Calculated properties

We ran PBE on GaAlS3 [C2/m] (remark: doubtful) and found that its reciprocal of the direction-averaged inverse hole effective mass is 0.469 mₑ.